α-cristobalite SiO₂(101) slab bearing 4.9 single silanols (≡Si-OH) per square nanometer of surface, band of the bend of OH bonded to Ru and Si (mixed with the Si-O stretch of O bonded to Ru and Si; one mode per cell) at the reacting site after the step O-Ru(EtCp)* + N2H4 → O-Ru(NHNH2)* + EtCpH (earlier: Ru(EtCp)(dmpd) binds at O-H and loses dmpd as Hdmpd; dmpd = 2,4-dimethylpentadienyl), in-plane cell area of 1.6 nm² by PBEsol (remark: not checked against measurements; the product may have lower forms) => I_IR per cell (E ⊥ surface) 46 km/mol